| Formula | Symmetry | Case | Functional | Remark | E_surf [J/m2] |
|---|---|---|---|---|---|
| cubic NiP2 | Pa-3, cubic | (001) facet, 5.4 Å film | WC | doubtful: it includes the strain energy of another functional's geometry | 1.30 |
| zirconium titanium oxide (ZrTi2O) | Cmmm, orthorhombic | (100) facet, 11.7 Å film | DFT-PBE | - | 1.77 |